| crystal | space group | case | method | remark | result |
|---|---|---|---|---|---|
| protolytic elimination of CH3OH from Si(OCH3)4 + HI to form SiI(OCH3)3 in the gas phase | - | - | PBE0-D3(BJ)//ωB97X-D3(BJ) | - | H(products) − H(reactants) at 298 K 20.3 kJ/mol |
| clean rhodium (111) surface | - | ordered monolayer of the carboxylic acid C7H6O2 (R-COOH → RCOO* + ½ H2, R = phenyl), 4.6 molecules per nm², 2 per cell | r2SCAN+rVV10 on rev-vdW-DF2 geometries | this kind of calculation missed its lab check; such changes were mostly too negative | work function change upon coating -1.82 eV |
| amorphous HfO2 with 6.7 OH per nm² | - | N atom (in C9H17N2Zr; bonded to 2 C and Zr) of the adsorbed product of the step O-H* + ZrCp(NMe2)3 → O-Zr(C5H5)(NMe2)2* + HNMe2, coverage 0.84 per nm² | r2SCAN+rVV10 | one small patch, and a learned potential made the glass; the product may have lower forms | N-C bond distance 1.45 Å; N-Zr bond distance 2.10 Å; vertical offset Δz from the highest non-H atom of the pre-adsorption surface 2.0 Å |
| α-Al2O3 | R-3c | Y on Al's site next to interstitial O, in its lowest form at each charge | r2SCAN | the supercell may bias an open shell's anisotropy; not checked against measurements | strain derivative of the defect formation energy, dE_f/dε, for biaxial tension in the (001) plane, q = +1, E_F at the VBM -585 meV/%; rate of change of the formation energy with uniaxial-stress tensile strain along [100], q = +1, Fermi energy at the valence band edge, lowest value over orientations -242 meV/%; maximum strain derivative of the defect formation energy over orientations, uniaxial tension along [100], charge state +1, Fermi level at the VBM -150 meV/% |
| BN | F-43m | Si on B's site next to interstitial H, charge +1, spin 1/2, about C3v symmetry, nucleus: H with 3 B at 1.60 Å, 1 Si at 1.63 Å and 3 N at 1.79 Å, part of the defect and with the most spin | HSE06 | this charge is never the stable one | eigenvalue of A(¹H) closest to zero 1220 MHz; ¹H A-tensor principal component of second-largest magnitude 1220 MHz; largest-magnitude principal value of the ¹H hyperfine tensor 1254 MHz |
| elementary step Si3H8* ⟶ SiH3SiH2* + SiH3* on NbSi2(10-12) (Si termination) precovered with 7.8 CH3O/nm² | - | 1.53 nm² cell | r2SCAN+rVV10//rev-vdW-DF2 | the same calculation in rev-vdW-DF2 missed its lab check on clean surfaces' barriers; the surface itself rearranges; an adsorbed state may be short-lived; the layer rearranges into a higher form than its reference, and a lower one may exist; only an estimate, as no saddle converged | reverse activation barrier from the separately adsorbed products 1.92 eV |
| C-type yttrium(III) oxide | - | hydrogen–aluminum complex (H_{i}–Al_{Y}), charge 0, spin 1/2, on the Y site with 6 O at a mean 2.28 Å, about C1 symmetry, nucleus: O with 4 Y at 2.25 to 2.29 Å, 2.59 Å from the atom with the most spin | PBEsol on HSE06 geometries | this charge is never the stable one | isotropic hyperfine interaction with the oxygen-17 nucleus -9.54 MHz; axial component of the ¹⁷O hyperfine tensor, (A∥ − A_iso)/2 -7.25 MHz; ¹⁷O C_Q -0.81 MHz; net spin within the atom's Voronoi cell 0.045 electrons |
| hexagonal zirconium (Zr) | P63/mmc | gold on a lattice site | RPBE on r2SCAN geometries | not checked against measurements | E_sol(Au) vs. bulk Au -0.72 eV |
| N vacancy plus H close to the interface between Al2O3 and the (0001) face of GaN | - | 4.1 Å into the GaN from interface 1, the Ga face, (0001), of GaN against Al2O3 | TASK | one site in one model; one charge is only metastable; the passivant doesn't stay bonded at the defect; its depth differs with its charge; the same calculation in HSE06 missed its lab check | thermodynamic charge-state transition energy (+4/+3) from the valence band top of GaN -0.15 eV; thermodynamic charge-state transition energy (+4/+2) from the valence band top of GaN -0.95 eV; thermodynamic charge-state transition energy (+3/+2) from the valence band top of GaN -1.74 eV |
| atomic H adsorbed on Si-terminated C54-TiSi2(111) precovered with 15.4 F per nm² | - | 1.36 nm² cell | rev-vdW-DF2 | the surface itself rearranges; the layer rearranges into a lower form than its reference; an adsorbed state may be short-lived; the layer has a lower arrangement that the search missed; may include a further rebuilding of the surface | Bader net charge Q_ads -0.59 e; adsorption-induced work function shift Δφ -0.52 eV; largest harmonic frequency of the adsorbed species 2302 cm-1 |
| the reaction Ir(cyclo[C(CHCH3)CHCHCHCH])(chd)* → Ir(chd)* + cyclo[C(CHCH3)CHCHCHCH]* on Ir(211) | - | chd: 1,3-cyclohexadiene | harmonic transition-state theory on optB88-vdW//rev-vdW-DF2 | the same calculation in rev-vdW-DF2 missed its lab check on barriers; an adsorbate's ring lies on the surface, and has nearly left its metal; an earlier saddle may be higher; no saddle, and the path may rise further | log10 of the rate constant of the forward reaction in s⁻¹ at 200 °C 10.2; log10 of the rate constant of the forward reaction in s⁻¹ at 300 °C 10.6; log10 of the rate constant of the forward reaction in s⁻¹ at 400 °C 10.9 |
| Ge(111), with one H on each top Ge atom | - | etch step (*Ge)GeI3 + I(g) → *Ge• + GeI4(g) (I• breaking the last Ge-Ge back bond; once the site has reacted with 2 HI), 1.25 nm² cell | r2SCAN+rVV10 | its electronic state is in doubt; without the halogen atom's spin-orbit coupling | change in zero-point energy from the separated reactants to the separated products 0.00 eV |
| bare GaN(10-10) surface | - | surface N atom (bonded to 3 Ga, and to Cl of the adsorbate; level with the adsorbate-free surface's top heavy atom) beside reacted Cl2 (split into Cl (on N) and Cl (on Ga)), coverage 1.01 per nm² | r2SCAN ΔSCF on r2SCAN+rVV10 geometries | its lab check passed, but had no case like this; other products may be lower; less sure, as electrons probably drifted into a level that the hole pulls down | N 1s core ionization energy (relative to the vacuum level of the surface with no adsorbate, calibrated using one experimental peak) 403.60 eV; N 1s binding energy shift relative to the substrate peak 1.81 eV; N 1s XPS shift due to final-state effects, measured from the substrate's own peak 0.32 eV |
| the aqueous cleavage of the Si-C bond of Si(OH)3-CH2F (a cluster model of a low-k film, as made or after a plasma) by acid hydrolysis with H3O⁺ | - | 3 further explicit waters, etchant at 1 mol/L, associative path | LC-ωPBE-D3(BJ)/SMD//B3LYP-D4 | this method missed its lab check; probably too high, as the hydronium must stay beside the bond | relative Gibbs energy of the pre-reactive complex (25 °C, separated reactants as zero) 31.0 kJ/mol; relative Gibbs energy of TS1 (Si-O formation, 25 °C, separated reactants taken as zero) 66.3 kJ/mol; ΔG(INT) vs. separated reactants (adduct, 25 °C) 58.2 kJ/mol; ΔG(25 °C) for separated reactants → TS2 (2 H transfers accompanying Si–C cleavage) 194.1 kJ/mol; Gibbs energy ΔG of the post-reactive complex relative to the reactants at infinite separation (25 °C) -63.3 kJ/mol |
| bare MgO(100) | - | etch step CF4(g) → CF3 (on 1 Mg and 1 O) + F (on 1 Mg), with the surface's Mg-O parted (CF4 breaking its C-F bond), 1.41 nm² cell | r2SCAN+rVV10 | not checked against measurements; a lower path may exist | activation energy from the adsorbed state 2.22 eV; transition-state energy relative to the separated reactants 1.94 eV; reverse barrier 2.59 eV; effective barrier (largest energy rise from an earlier to a later state along the pathway) 2.22 eV |
| amorphous Ga-Zn oxide (Ga:Zn = 2:1) | - | Ga atom (bonded to 4 O; to 5 O without the defect; 2.41 Å from the defect) at an O vacancy with one H 2.2 Å away (charge -1; as H on metal; the missing O was bonded to 2 Ga and 1 Zn; the metals nearest to the vacant site are Ga at 1.2 Å, Zn at 1.9 Å, Ga at 2.4 Å, Ga at 2.7 Å and Zn at 3.1 Å) | r2SCAN | such values missed their lab check; a learned potential made the glass; metals trap two of the electrons | NQCC C_Q for Ga-71 17.0 MHz; EFG tensor asymmetry 0.32 |
| insertion reaction SnCl2 + SiCl2 → Sn(SiCl3)Cl in the gas phase | - | - | ωB97X-D3(BJ) | - | length of the reacting Sn–Cl bond in the first reactant 2.35 Å; Mayer bond order in reactant 1 of the Sn–Cl bond involved in the reaction 1.01; Hirshfeld atomic charge on tin in reactant 1 0.49 e |
| breakup of surface-bound CH3CH2CH2 into an adsorbed CH3CHCH2 fragment and one hydrogen adatom on the scandium/silicon-terminated (010) face of ScSi (c the shortest axis, b the longest) | - | - | optB88-vdW//rev-vdW-DF2 | not checked against measurements | energy of reaction with all species adsorbed separately 0.39 eV |
| c-elemental silicon | - | carbon–antimony complex (C_{i}–Sb_{Si}), in its lowest form at each charge | HSE06 | - | defect relaxation volume for q = 0 18.5 Å3; minimum dE_f/dε over defect orientations for biaxial tensile strain in the (001) plane, charge state 0 -234 meV/%; upper bound over defect orientations of the formation energy change per unit tensile biaxial strain in the (001) plane, defect charge 0 41 meV/%; minimum ∂E_form/∂ε over orientations, uniaxial tension along [110] with lateral relaxation, charge state 0 -118 meV/%; maximum ∂E_form/∂ε over orientations, uniaxial tension along [110] with lateral relaxation, charge state 0 58 meV/% |
| the first intermediate in the aqueous cleavage of the Si-Si bond of Si(OH)3-Si(SiH3)3 (a cluster model of silicon) by HF | - | 3 further explicit waters, etchant at 1 mol/L, associative path; at this point: adduct | ωB97M-V/SMD//B3LYP-D4 | - | WBI(Si–Si_leaving) 0.83; partial charge on the central Si from IAO population analysis 1.60 e; net atomic charge of the leaving Si from IAO population analysis -0.27 e; Wiberg bond order of the new Si–F bond 0.45 |
| surface reaction SiH3N(CH3)2(a) → N(CH3)2(a) + SiH3(a) on Si-terminated TaSi2(10-12) with Cl preadsorbed at 7.9 atoms nm⁻² | - | 1.53 nm² cell | r2SCAN+rVV10//rev-vdW-DF2 | the same calculation in rev-vdW-DF2 missed its lab check on clean surfaces' barriers; the layer has a lower arrangement that the search missed; the surface itself rearranges; the layer rearranges into a higher form than its reference, and a lower one may exist; may include a further rebuilding of the surface; any barrier to entering the layer is left out | transition-state energy relative to the gas-phase reactant 0.11 eV |
| amorphous In-Ga-Zn-O (In:Ga:Zn = 1:4:1) | - | O atom (bonded to 2 Ga and 1 Zn at 1.85 to 1.99 Å), defect-free, quenched sample 8 | r2SCAN with semicore states | such values missed their lab check; a learned potential made the glass | ¹⁷O C_Q 5.62 MHz |
| Co(CO)2(NO) on Co(0001) | - | - | RPBE//rev-vdW-DF2 | the same calculation in rev-vdW-DF2 missed its lab check; a ligand is bound by another atom than usual; some starts fell apart, so it may be short-lived | formation energy referenced to solid Co and gas-phase CH4, H2O, NH3 and H2 6.50 eV |
| oxygen diffusion along the CSL heterointerface of Ru(0001) and Ti-terminated TiN(111) | - | matched at 16:13 surface cells, rotated by 13.9°, TiN strained by 0.3% and 0.3% | r2SCAN | this method missed its lab check; an idealized interface | energy of the segregated solute minus that at its most stable site in bulk Ru -3.74 eV |